DFT results

[r2SCAN+U] monoclinic NiGeO₂ (No. 14): maximum local magnetic moment = 1.66 μ_B, volume magnetization μ0M = 0.00 T, min(E_non-FM) − EFM = -1 meV per magnetic atom
[r2SCAN+rVV10, against HSE06's band edges] monoclinic Cu₂HfSe₃ (No. 12), H interstitial: deepest defect transition level, from the nearer of the VBM and CBM = 0.40 eV, donor ionisation energy (EC − ED) = 0.40 eV, defect acceptor level above the valence band edge = 0.80 eV, formation energy of interstitial H⁺ with the Fermi level at the valence band maximum = 1.08 eV
[r2SCANh] monoclinic Ga₂₄GeSi₅O₄₈ (No. 10): calculated bandgap = 4.35 eV
[the study of a defect (r2SCAN, against HSE06's band edges)] orthorhombic Cu₂GeTeS₂ (No. 44), W incorporated on the Cu sublattice: formation energy of the defect with the Fermi level at mid-gap, under growth conditions that favour it = 3.71 eV
[r²SCAN] Ti4SiC2 (Cmcm): heat of formation = -0.88 eV per atom
[r2SCAN+rVV10] tetragonal La₁₆MnCu₁₅Sb₃₂ (No. 121) (remark: the magnetic order is undecided): net magnetic moment μ = 0.00 μ_B/atom
[r²SCAN] tetragonal Fe₅Ir₄ (No. 139), (100) face: surface energy per unit area = 2.39 J m-2
[r²SCAN] tetragonal ZrTiMo (No. 129): γ (most stable face and termination) = 1.16 J m-2, Φ (lowest-energy face, lowest-energy termination) = 3.44 eV
[r²SCAN] monoclinic Ca₂Mn₃O₈ (No. 12): Wulff-averaged surface energy = 1.13 J m-2, proportion of the equilibrium particle surface occupied by the dominant facet type = 39 %, equilibrium morphology flatness = 1.168, elongation of the equilibrium crystal habit = 1.19, equilibrium morphology sphericity = 0.92, E_form (5 nm NP) = -2.417 eV per atom
[HSE] orthorhombic BiTiNbO₆ (No. 33): calculated lowest direct bandgap = 3.73 eV, mass density = 6.69 g/cm³
[the study of a defect (r2SCAN+rVV10, against HSE06's band edges)] monoclinic BiSbTe₃ (No. 10), Mg interstitial: formation energy of the defect with the Fermi level at mid-gap, under growth conditions that favour it = 0.98 eV, interstitial formation energy at mid-gap (elemental reference) = -0.86 eV
[r2SCAN+rVV10] tetragonal Zr₃Ge₂ (No. 127), (221) face: electron work function = 3.95 eV